DFT results

| compound | method | remark | energy change on adsorbing an isolated atom on the surface (negative if bound) [eV] |
|---|---|---|---|
| single Co atom adsorbed on Cu(100) at a biaxial strain of −1.5% | r²SCAN+rVV10 | this method missed its lab check on metal adatoms | -3.410 |